compound  symmetry  system  theory  remark  E_vac − E_CBM [eV]
ordered Sn0.25Ge0.75Se0.75Te0.25(010) slab  Cm  d_slab = 10.1 Å  TASK  -  3.62
ordered Ga0.5Al0.5Se0.5S0.5  P3m1  2D sheet, 2L  PBEsol+D3  doubtful  3.60
WMoSTe3  P21/m  sheet, 2 layers  rev-vdW-DF2  -  3.75
AsCuO2  -  2D sheet  r2SCAN  -  2.34